First-principles data

Crystal  Symmetry  Case  Theory  Remark  Result
PdNiF₆  R3̄, No. 148  (112̄0)-oriented surface, d_slab = 7.4 Å  HISS  -  net magnetic moment 0.25 μB/atom
CoNi5Ge2  Pbam  -  r2SCAN meta-GGA  -  density of states within about 0.4 eV of the Fermi level 0.545 states/eV per atom; spin polarisation near the Fermi level -29.04 %; largest spin moment on one atom 1.206 μB
TaRuCoPt  Pmmm  Fe substituting for Co, 1 in 8  DFT (PBEsol)  -  density of states within about 0.4 eV of the Fermi level 0.784 states/eV per atom; spin polarisation near the Fermi level -3.21 %; net spin moment of the cell 1.172 μB; largest spin moment on one atom 1.546 μB
Ru₂PtCuAl₂  P4/mmm, No. 123  (110)-oriented surface, d_slab = 6.4 Å  HSE06 hybrid DFT  -  density of states within about 0.2 eV of the Fermi level 0.601 states/eV per atom
Ti₃VO₈  Immm, No. 71  -  HSE06 hybrid DFT  -  theoretical band gap 2.35 eV
Ca2Zn2In  P4/mbm  neutral Ca vacancy, 30-atom cell  r²SCAN+D4  -  density of states within about 0.4 eV of the Fermi level 0.525 states/eV per atom
MgZrN2  I41/amd  (110) surface, 7.9 Å film  DFT-LDA  -  ionization energy 4.06 eV
Y₃RhAl₃Sn₂  P6̄2m, No. 189  (101̄0)-oriented surface, d_slab = 6.2 Å  r²SCAN+SOC  doubtful: it includes the strain energy of another functional's geometry  surface energy 1.11 J/m2
Ba₂Pb₂Hf₃ZrO₁₂  P4̄m2, No. 115  -  DFT (PBEsol)  -  mean electronic relative permittivity 5.817; long-wavelength refractive index (mean over directions) 2.412; birefringence (extraordinary less ordinary index) 0.000
Sr4GaBi  C2/c  (001) surface, 12.3 Å film  r2SCAN meta-GGA  doubtful: the gap is so narrow that the bands may be crossed or inverted  theoretical band gap 0.13 eV
Y₂Sc₅GaN₈  C222, No. 21  neutral nitrogen self-interstitial, 32-atom host supercell, chemical potentials taken from the elemental phases  HSE06 hybrid DFT  doubtful: it includes the strain energy of another functional's geometry  formation energy 1.79 eV
Mn₄RhCo₃  I4/mmm, No. 139  neutral vacancy on the cobalt sublattice (site 1 of 2), 32-atom host supercell, chemical potentials taken from the elemental phases  r2SCAN meta-GGA  -  formation energy 1.49 eV
LaRuZn  -  (10-10) film, about 12 Å thick (on the ordered crystal's own axes)  N12  -  density of states within about 0.2 eV of the Fermi level 0.588 states/eV per atom
Sn₅GeSi₆N₁₆  P1, No. 1  -  HSE06 hybrid DFT  -  volume 12.9 Å³/atom
Ca₃AuIn₃Ge₂  P6̄2m, No. 189  -  r2SCAN meta-GGA  -  density of states within about 0.2 eV of the Fermi level 0.185 states/eV per atom
Ta5W3  R32  -  EAM (force field)  -  bulk modulus 225 GPa
MgCd₂ZnO₄  Cmmm, No. 65  -  MACE-MPA-0 (machine-learned potential)  -  formation energy -1.54 eV/atom
Ba₂Nb₂O₇  Cmc2₁, No. 36  substitutional zirconium on the niobium site (6-fold site), 1 out of 8  DFT (PBEsol)  doubtful: it relaxed to a cell whose proportions differ from the given one's by over 8%  substitution energy 1.00 eV
monoclinic aluminium niobate  -  substitutional hafnium on the aluminum site, 1 out of 6  r²SCAN+rVV10  doubtful: it includes the strain energy of another functional's geometry  substitution energy 0.21 eV
Y₂Ni₆B  Fm3̄m, No. 225  (111)-oriented surface, d_slab = 4.5 Å  r2SCAN meta-GGA  -  surface energy 1.40 J/m2
Cu₂MoSe₄  I4̄2m, No. 121  ultrathin sheet, layer count 3  HSE12s  -  theoretical smallest direct gap 1.941 eV
AlPSe3  R3  sheet, 1 layer  vdW-DF3-opt2  doubtful  ionization energy 4.84 eV
YRu₂Zn₂C  P4/mmm, No. 123  substitutional indium on the zinc site, 25% In doping  r2SCAN meta-GGA  -  density of states within about 0.4 eV of the Fermi level 0.379 states/eV per atom
CdHg₂ZnS₄  I4̄2m, No. 121  substitutional copper on the zinc site, 1 out of 4  r²SCAN+SOC  -  substitution energy 1.80 eV